Simulation summary

Within transition-state theory on r²SCAN+rVV10 (no better than guessing on published processes), the initial uptake of Ge2H6 with no inhibitor on H-Si(100) (2×1, singly terminated dimer atoms) relative to a-SiO₂ at a surface OH coverage of 4.1 nm⁻² (precursor at 10 Pa) (remark: this method missed its lab check on sticking probabilities; first steps on ideal surfaces, not a film's selectivity; one patch of a glass that a learned potential made; the slab has a lower form; this approach missed its lab check on selectivity) is found to have a decadic logarithm of the rate of uptake on H-terminated Si normalised to that on SiO₂ (400 °C) of -4.2, a decadic logarithm of the rate of uptake on H-terminated Si normalised to that on SiO₂ (500 °C) of -3.5 and a decadic logarithm of the rate of uptake on H-terminated Si normalised to that on SiO₂ (600 °C) of -3.1.